4H-SiC, Si-site Be adjacent to Si-site vanadium, 4H polytype, charge 0, spin 1/2, on the hexagonal site of Si and the quasi-cubic site of Si, about C1 symmetry, nucleus: Si with 4 C at 1.86 to 1.90 Å, 1.86 Å from the atom with the most spin, the 2nd highest in isotropic coupling's size of 3 such / r2SCAN on HSE06 geometries (remark: the isotropic part lacks core polarization) / isotropic ²⁹Si hyperfine coupling a 24.0 MHz / axial ²⁹Si hyperfine coupling b (A∥ = a + 2b) 0.69 MHz